First-principles data

crystal; symmetry; system; method; remark; hole mass (harmonic mean over directions) [m_e]
LiCl; Fm-3m; at 3 GPa; r²SCAN+D3(BJ); doubtful; 1.218
rhombohedral MoSeTe; #160; -; DFT-PBEsol; -; 0.963